Calculated properties

| Formula | Space group | Functional | Formation energy [eV atom⁻¹] |
|---|---|---|---|
| Al2 C1 | P-3m1 | PET-MAD-S 1.6 (machine-learned potential) | -0.01 |